With r2SCAN, we obtain for a neutral V_Mg center (next to 12 Mg) in Mg₇Sc [No. 139] (72-atom supercell) a density of states within about 0.4 eV of the Fermi level of 0.524 states/eV per atom.